Calculated properties

Calculations on Ga₅AlPN₂As₃ (Pm) with PBE+D3(BJ) (remark: doubtful: it includes the strain energy of another functional's geometry) yield an enthalpy of mixing ΔH_mix from the Pm end members Ga₅AlP₃As₃ and Ga₅AlN₃As₃ of 53.94 meV atom⁻¹.